glassy InGaZnO₄, In atom (bonded to 5 O; 3.91 Å from the defect) at an O vacancy (charge +2; the missing O was bonded to 1 Ga and 2 Zn; nearest metals Zn at 2.6 Å, Zn at 2.8 Å, Zn at 2.9 Å, Ga at 2.9 Å and Ga at 3.5 Å) / DFT-r2SCAN (remark: such values missed their lab check, which had only other elements; a learned potential made the glass; the sign means little, as η is near 1) / C_Q(¹¹⁵In) -251 MHz / asymmetry parameter of the nuclear quadrupole interaction 0.95